{"compound": "glassy Ti0.81W0.19O2.19", "method": "DFT (r2SCAN)", "remark": "a learned potential made the glass", "static dielectric constant": 24.1}
{"compound": "glassy C27H27O10Si36 (2.453 g/cm3)", "method": "DFT (r2SCAN)", "remark": "a learned potential made the glass", "static dielectric constant": 8.26}